Lu₃Os₄Si₁₃ (Pm3̄n) | r2SCAN | unscreened Drude plasma frequency ħω_p: 1.98 eV | position of the lowest plasmon resonance: 19.74 eV | solar absorptivity of the opaque material: 53 % | VLT (10 nm film): 22 % | average interband ε₂ between 800 and 2500 nm: 21